{"formula": "LaYBi2", "sg": "R-3m", "case": "(11-20) surface, 11.3 Å film", "xc": "GGA-PBEsol", "surface energy [J/m²]": 1.02}
{"formula": "RbNa₄I₅", "sg": "C2/m, No. 12", "case": "(010) surface plane, 6.9 Å thin film", "xc": "PET-OMAD-S (machine-learned potential)", "surface energy [J/m²]": 0.20}
{"formula": "SrRhAs", "sg": "P6₃/mmc, No. 194", "case": "(11-20) surface plane, 4.2 Å thin film", "xc": "TM", "remark": "doubtful: it includes the strain energy of another functional's geometry", "surface energy [J/m²]": 1.12}
{"formula": "CrZrCN", "sg": "R3m", "case": "(11-20) surface, 6.3 Å film", "xc": "r²SCAN", "remark": "not the ground state; doubtful: it includes the strain energy of another functional's geometry", "surface energy [J/m²]": 3.15}
{"formula": "Zn₃Se₂Te", "sg": "I-4m2, No. 119", "case": "(100) surface plane, 6.1 Å thin film", "xc": "N12", "remark": "doubtful: it includes the strain energy of another functional's geometry", "surface energy [J/m²]": 0.27}
{"formula": "Pd₂AuBi₄", "sg": "R-3m, No. 166", "case": "(10-11) surface plane, 11.8 Å thin film", "xc": "HSE06", "remark": "doubtful: it includes the strain energy of another functional's geometry", "surface energy [J/m²]": 0.45}
{"formula": "SrZn₂Al₅", "sg": "Immm, No. 71", "case": "(010) surface plane, 7.3 Å thin film", "xc": "MACE-MPA-0 (machine-learned potential)", "surface energy [J/m²]": 0.83}
{"formula": "NiAg₂Al₄", "sg": "I4mm, No. 107", "case": "(100) surface plane, 4.3 Å thin film", "xc": "HSE06", "remark": "doubtful: it includes the strain energy of another functional's geometry", "surface energy [J/m²]": 1.24}
{"formula": "ZrPd₂O₆", "sg": "P-31m, No. 162", "case": "(11-20) surface plane, 7.6 Å thin film", "xc": "AM05", "remark": "doubtful: it includes the strain energy of another functional's geometry", "surface energy [J/m²]": 1.64}
{"formula": "Pt₅NiGe₃", "sg": "Amm2, No. 38", "case": "(010) surface plane, 5.8 Å thin film", "xc": "GGA-PBEsol", "surface energy [J/m²]": 1.45}
{"formula": "WCrB", "sg": "Pnma, No. 62", "case": "(001) surface plane, 10.6 Å thin film", "xc": "MACE-MPA-0 (machine-learned potential)", "surface energy [J/m²]": 3.41}
{"formula": "Ta₂Co₃Au₂", "sg": "R-3m, No. 166", "case": "(0001) surface plane, 6.6 Å thin film", "xc": "MACE-MPA-0 (machine-learned potential)", "surface energy [J/m²]": 1.17}
{"formula": "HfCrFeAl", "sg": "F-43m, No. 216", "case": "(110) surface plane, 8.6 Å thin film", "xc": "MACE-MPA-0 (machine-learned potential)", "surface energy [J/m²]": 1.84}
{"formula": "RbInP", "sg": "C2/m", "case": "(010) surface, 6.2 Å film", "xc": "r²SCAN", "surface energy [J/m²]": 0.51}
{"formula": "IrNiCu2", "sg": "P4mm", "case": "(110) surface, 7.4 Å film", "xc": "r²SCAN", "surface energy [J/m²]": 2.29}
{"formula": "BaTiS4", "sg": "C2/c", "case": "(001) surface, 8.3 Å film", "xc": "GGA-PBEsol", "surface energy [J/m²]": 0.33}
{"formula": "Cu₅In", "sg": "P-62m, No. 189", "case": "(10-10) surface plane, 4.0 Å thin film", "xc": "r²SCAN+D3(BJ)-ATM", "surface energy [J/m²]": 1.88}
{"formula": "V10Mn", "sg": "C2/m", "case": "(001) surface, 14.6 Å film", "xc": "r²SCAN+rVV10", "surface energy [J/m²]": 3.22}
{"formula": "ZrCoSi", "sg": "Pnma, No. 62", "case": "(100) surface plane, 6.4 Å thin film", "xc": "HSE06", "remark": "doubtful: it includes the strain energy of another functional's geometry", "surface energy [J/m²]": 2.37}
{"formula": "Mg₃Ir₂Ag", "sg": "P4/mmm, No. 123", "case": "(110) surface plane, 6.7 Å thin film", "xc": "GGA-PBEsol", "surface energy [J/m²]": 1.68}
{"formula": "MgTi₂Mo", "sg": "P4/mmm, No. 123", "case": "(110) surface plane, 6.8 Å thin film", "xc": "r²SCAN+rVV10", "remark": "doubtful: it includes the strain energy of another functional's geometry", "surface energy [J/m²]": 2.10}
{"formula": "Rb₂CdZn₂S₄", "sg": "C2/m, No. 12", "case": "(010) surface plane, 7.7 Å thin film", "xc": "r²SCAN", "surface energy [J/m²]": 0.53}
{"formula": "Hf₃CoGa₃", "sg": "C2/m, No. 12", "case": "(100) surface plane, 9.3 Å thin film", "xc": "r²SCAN", "surface energy [J/m²]": 2.02}
{"formula": "Ti2TaNi", "sg": "P4/mmm", "case": "(110) surface, 6.3 Å film", "xc": "SOGGA", "surface energy [J/m²]": 2.40}